{"formula": "trigonal W2Ta2S7Se", "sg": "P3m1, trigonal", "xc": "r²SCAN", "density of states within about 0.4 eV of the Fermi level [states/eV per atom]": 0.326}
{"formula": "monoclinic Pt5Pd", "sg": "P2/m, monoclinic", "xc": "OFR2", "density of states within about 0.4 eV of the Fermi level [states/eV per atom]": 1.505}
{"formula": "monoclinic NiCu2Ag2", "sg": "Cm, monoclinic", "xc": "r²SCAN", "density of states within about 0.4 eV of the Fermi level [states/eV per atom]": 0.506, "highest zone-centre vibration of the computed cell [cm⁻¹]": 212.4, "energy of mixing from NiCu4 and NiAg4 in the I4/m structure [meV/atom]": 88.55}
{"formula": "rhombohedral Ge2Si3C2", "sg": "R3m, rhombohedral", "xc": "r2SCAN+SOC", "density of states within about 0.4 eV of the Fermi level [states/eV per atom]": 0.124}
{"formula": "cubic Nb3WO8", "sg": "Pm-3m, cubic", "xc": "HSE06", "density of states within about 0.4 eV of the Fermi level [states/eV per atom]": 0.729}
{"formula": "trigonal Al6N4PAs", "sg": "P3m1, trigonal", "case": "in the unit cell of Ga6N4PAs", "xc": "r²SCAN", "density of states within about 0.4 eV of the Fermi level [states/eV per atom]": 0.059}
{"formula": "monoclinic Y2VFeO2Se4", "sg": "C2/m, monoclinic", "xc": "r²SCAN", "remark": "doubtful: the cell isn't fully relaxed", "density of states within about 0.4 eV of the Fermi level [states/eV per atom]": 0.319, "spin polarisation near the Fermi level [%]": 42.87, "largest spin moment on one atom [μB]": 2.940, "energy of mixing from YVOSe2 and YFeOSe2 in the C2/m structure [meV/atom]": -1.604}
{"formula": "CaMgAu2Zn", "sg": "F222", "xc": "HSE06", "density of states within about 0.4 eV of the Fermi level [states/eV per atom]": 0.363}